{"formula": "tetragonal MgHf2Ga9 intermetallic", "sg": "P4/mmm, No. 123", "case": "Ta atom occupying a Hf lattice site, 1 in 8", "xc": "r2SCAN+SOC", "near-Fermi-level density of states (DOS, window half-width ≈ 0.4 eV) [states/eV per atom]": 0.369}
{"formula": "tetragonal ScTiCu4Al2 intermetallic", "sg": "P4/mmm, No. 123", "case": "neutral Cu antisite on the Al site (8-fold site), 32-atom cell", "xc": "r2SCAN+rVV10", "near-Fermi-level density of states (DOS, window half-width ≈ 0.4 eV) [states/eV per atom]": 0.347}
{"formula": "orthorhombic Zr6C2O (010) surface", "sg": "Pnnm, No. 58", "case": "5.6 Å film", "xc": "HSE06 hybrid DFT", "remark": "doubtful: it includes the strain energy of another functional's geometry", "γ_surf [J m-2]": 2.30}
{"formula": "lanthanum stannate pyrochlore", "case": "Si atom occupying a Sn lattice site, 1 in 8", "xc": "DFT (PBEsol)", "calculated maximum gap around the Fermi energy [eV]": 2.719, "calculated E_gap (HOMO-LUMO) [eV]": 2.719, "observed": "undoped La2Sn2O7 (pyrochlore, Fd-3m): band gap 4.5 eV"}
{"formula": "monoclinic Ta4CrCo7 intermetallic", "sg": "Cm, No. 8", "case": "close pair", "xc": "r2SCAN meta-GGA", "remark": "doubtful: the cells may be in different spin or electronic states, so their differences needn't come from the stated change", "near-Fermi-level density of states (DOS, window half-width ≈ 0.4 eV) [states/eV per atom]": 1.224}
{"formula": "monoclinic BaPt2GeBi", "sg": "P2_1/m, No. 11", "xc": "r2SCAN+SOC", "remark": "doubtful: it includes the strain energy of another functional's geometry", "formation enthalpy [eV atom⁻¹]": -0.70}
{"formula": "TiAu3Zn3", "sg": "R-3", "xc": "r2SCAN meta-GGA", "remark": "doubtful", "elastic modulus C44 [GPa]": 38.07, "Poisson's ratio (Voigt–Reuss–Hill average)": 0.360, "polycrystalline P-wave velocity [km s⁻¹]": 3.793, "transverse acoustic velocity v_T in polycrystalline form [km s⁻¹]": 1.775, "θ_D from elastic constants [K]": 231.9}
{"formula": "rhombohedral MgIr2Zn6 intermetallic", "sg": "R-3m, No. 166", "case": "(11-20) surface plane, 10.9 Å film", "xc": "HSE06 hybrid DFT", "near-Fermi-level density of states (DOS, window half-width ≈ 0.2 eV) [states/eV per atom]": 0.270}